Computed values

LDA run on InAlN2 (P3m1), (11-20) surface, 8.3 Å film finished: ionization energy = 5.47 eV
r2SCAN+D3(BJ) run on orthorhombic SrBiO₂Cl (Cmcm, #63), (100) surface plane, 8.5 Å slab finished: ionization energy = 5.99 eV
GGA-PBEsol run on dhcp Al (P63/mmc) finished: lattice constant a = 2.834 Å, lattice constant c = 9.343 Å, density = 2.758 g/cm³, mean distance to the nearest neighbour = 2.834 Å, shortest distance between two atoms = 2.834 Å; vs observed: Al (phase not stated): density 2732 kg/m³ (100 K)
GGA-PBEsol run on rhombohedral Si₅GeN₈ (R3̄m, #166) finished: volume = 8.6 Å³/atom
GGA-PBE run on trigonal Ge₇Si₅ (P3m1, #156), Al(Si) defect (site 2 of 5), 1 out of 15 finished: lattice constant a = 3.998 Å, lattice constant c = 19.51 Å, mean distance from the doped site to its 4 nearest neighbours = 2.477 Å, change in volume per atom = 0.587 %
GGA-PBE run on NiFe, (101)-cut slab, ~8 Å thick finished: lattice constant a = 2.514 Å, lattice constant b = 4.372 Å, mean distance to the nearest neighbour = 2.474 Å, height between the outermost atoms = 6.139 Å
HSE06@PBE run on MgZnSe₂, (112̄0)-cut slab, ~10 Å thick finished: calculated band gap = 3.27 eV
revPBE run on L10 CuNi (P4/mmm, #123) (remark: doubtful: it includes the strain energy of another functional's geometry) finished: energy of mixing from Ni and Cu in the Fm-3m structure = 54.28 meV/atom
GGA-PBEsol run on orthorhombic In₃P₂As (Imm2, #44), (010) surface plane, 6.3 Å slab finished: ionization energy = 5.03 eV
GGA-PBEsol run on monoclinic AgAl₆ (C2/m, #12), Cu(Ag) defect, 1 out of 4 (remark: doubtful) finished: density of states within about 0.4 eV of the Fermi level = 0.371 states/eV per atom
AM05 run on trigonal NbSiC₂ (P3m1, #156), Ga(Si) defect (site 1 of 3), 1 out of 9 finished: density of states within about 0.4 eV of the Fermi level = 0.357 states/eV per atom
LAK run on B3NP2 (Imm2), (100) surface, 7.5 Å film (remark: doubtful: it includes the strain energy of another functional's geometry) finished: surface energy = 1.15 J/m2
vdW-DF-cx run on TiO₂-B, (100) surface plane, 17.6 Å slab finished: surface energy = 0.98 J/m2; vs observed: TiO2 (rutile, P42/mnm): mean surface energy 2.2 J/m² (surface enthalpy)
GGA-PBEsol run on delta-TiH₂ (Fm3̄m, #225), W(Ti) defect, 1 out of 16 finished: density of states within about 0.4 eV of the Fermi level = 0.443 states/eV per atom
GGA-PBE run on monoclinic Ge₄SOSeTe (Pm, #6) (remark: doubtful: it includes the strain energy of another functional's geometry) finished: energy of mixing from Ge4S2SeTe and Ge4O2SeTe in the Pm structure = 32.90 meV/atom
GGA-PBE run on orthorhombic WVO₄ (Cmmm, #65), (100) surface plane, 13.3 Å slab finished: density of states within about 0.2 eV of the Fermi level = 0.390 states/eV per atom, spin polarisation near the Fermi level = 51.27 %, largest spin moment on one atom = 1.257 μB
GGA-PBE run on monoclinic ZrTiO₄ (C2/m, #12), (100) surface plane, 5.1 Å slab finished: mean distance to the nearest neighbour = 1.973 Å, distance between the film's outermost nuclei = 3.982 Å, shortest distance between two atoms = 1.892 Å
r2SCAN+rVV10 run on 1T-TiS2 (P-3m1), neutral S vacancy, 27-atom cell, Ti-rich (remark: doubtful: it includes the strain energy of another functional's geometry) finished: formation energy = 0.00 eV
PET-MAD-S 1.6 (machine-learned potential) run on rhombohedral BaSrF₂I₂ (R3̄m, #166) finished: formation energy = -2.94 eV/atom
GGA-PBEsol run on beta-tin Si, Ga(Si) defect, 1 out of 32 finished: lattice constant a = 4.778 Å, lattice constant c = 2.653 Å, mean distance from the doped site to its 6 nearest neighbours = 2.607 Å, change in volume per atom = 0.721 %
r²SCAN run on rhombohedral Hf₃ZrC₄ (R3̄m, #166), V(Hf)⁰ defect (site 1 of 2), periodic cell with 32 atoms finished: density of states within about 0.4 eV of the Fermi level = 0.283 states/eV per atom
optB88-vdW run on hexagonal TaWS₄ (P6̄m2, #187), Bi(Ta) defect, 1 out of 4 finished: density of states within about 0.4 eV of the Fermi level = 0.235 states/eV per atom
PW91 run on hcp Ru, (101̄0) surface plane, 7.1 Å slab finished: work function = 4.95 eV; vs observed: work function 4.6 eV (single crystal, (10-10) face, recommended from several methods)
PET-OMat-S (machine-learned potential) run on TiTaNb2C2 (P3m1), neutral Nb-on-Ta antisite, 24-atom cell, from the pure elements finished: formation energy = 0.22 eV